DFT results

* Ir4CuGa3 [#139], neutral Cu-site vacancy (VCu), vs. pure elements, 32 atoms/cell: DFT-PBEsol E_f 0.99 eV